With RPBE on rescaled PBEsol geometries, we obtain for adsorbed atomic N on the (0001) surface of Ru (P63/mmc) (unreconstructed, with the A step (close-packed, with a square microfacet), on the vicinal (01-19) surface with terraces 10.5 Å wide on average, between A and B steps in turn, one N per 8.1 Å of step) (remark: not checked against measurements; the binding is too near zero to tell its sign) an E_terrace − E_step (total energies at the most stable site of each kind, positive if the step is preferred) of 0.05 eV, a change in step energy per unit length on moving N from the terrace to the step of -6 meV/Å, a log10 of the step-to-terrace site occupancy ratio (most stable site of each, dilute Boltzmann estimate at 25 °C) of 0.8, a log10 of the step-to-terrace site occupancy ratio (most stable site of each, dilute Boltzmann estimate at 200 °C) of 0.5 and a log10 of the step-to-terrace site occupancy ratio (most stable site of each, dilute Boltzmann estimate at 400 °C) of 0.3. With RPBE on rescaled PBEsol geometries, we obtain for atomic nitrogen adsorbed on the (100) surface of Cu (Fm-3m) ((9 -1 1) vicinal without reconstruction, 11.4 Å wide terraces separated by steps running along [011], N–N spacing 7.6 Å parallel to the steps) (remark: not checked against measurements; the binding is too near zero to tell its sign) an E_terrace − E_step (total energies at the most stable site of each kind, positive if the step is preferred) of -0.05 eV, a change in step energy per unit length on moving N from the terrace to the step of 7 meV/Å, a log10 of the step-to-terrace site occupancy ratio (most stable site of each, dilute Boltzmann estimate at 25 °C) of -0.9, a log10 of the step-to-terrace site occupancy ratio (most stable site of each, dilute Boltzmann estimate at 200 °C) of -0.6 and a log10 of the step-to-terrace site occupancy ratio (most stable site of each, dilute Boltzmann estimate at 400 °C) of -0.4.